[LDA] half-Heusler PtTiGe (F-43m), substitutional iridium impurity at the titanium site, 1 out of 8 (remark: doubtful: it includes the strain energy of another functional's geometry): substitutional energy = 4.89 eV